* ordered ZrSe1.5Te0.5 (#12), +1.5% strain applied along the [010] axis: HSE06+D3 longest Te–neighbour distance in the first coordination sphere 2.911 Å, mean ε_trans -0.290 %